Formula  Space group  Method  Density [g/cm³]  Energy above competing phases [meV/atom]  Cohesive energy [eV/atom]  States at Fermi level [per eV per atom]
VW4Si2B  I4/mcm  r2SCAN  13.54  40  6.81  0.48